* C₂H₉N₁₁O₈ (C2/c, monoclinic), at a pressure of 0.5 GPa: r2SCAN+D3(BJ) volume change -2.054 %
* Hf₂N₂Se (P6₃/mmc, hexagonal), under biaxial strain of +0.8% in the (0001) plane: HSE06 calculated electronic band gap 1.45 eV
* Ba₅P₂OSe (P4/mmm, tetragonal): HSE06 bulk elastic modulus 41 GPa
* Ta2NbW2V4 (C2/m): MS0 (remark: doubtful: it includes the strain energy of another functional's geometry) ΔHf -0.02 eV per atom